Computed values

Q: What does r2SCAN+rVV10 give for ZnSn2Se4 in #5?
A: The Zn 3d orbital occupancy per atom is 10, the occupied Zn 3d band center relative to the valence band maximum is -7.27 eV, the Sn 5s orbital occupancy per atom is 1.6, the occupied Sn 5s band center relative to the valence band maximum is -7.24 eV, the Sn 5p orbital occupancy per atom is 1.9 and the Se 4p orbital occupancy per atom is 4.6.